DD-RSH-CAM with spin-orbit coupling predicts that cubic perovskite barium zirconium oxide has a computed E<sub>g</sub> of 5.8 eV. Experimentally, BaZrO3 (Pm-3m) has a band gap of 5.3 eV (cubic perovskite).
HSE predicts that Ge<sub>5</sub>Te<sub>6</sub> [No. 166] has a computed E<sub>g</sub> of 0.0 eV.
HSE gives Ca3Ga3TaSi2O14 [P321] a computed E<sub>g</sub> of 5.9 eV.
r2SCAN0 predicts that Mg<sub>24</sub>PbCa<sub>7</sub>O<sub>32</sub> [No. 69] has a computed E<sub>g</sub> of 5.1 eV.